DFT results

[HSE06@PBE] alpha-aluminum sulfide (space group P6_1), (0001) biaxial strain, ε = -1%: calculated smallest valence-to-conduction band gap at the same k-point = 4.300 eV; vs lab value: unstrained Al2S3 (α, P61): band gap = 4.1 eV (300 K)
[PBE0@PBE] NaSr3BiO6 (space group R-3c), [1-100] axis strained by +2.4%, remaining dimensions unchanged: calculated smallest valence-to-conduction band gap at the same k-point = 4.100 eV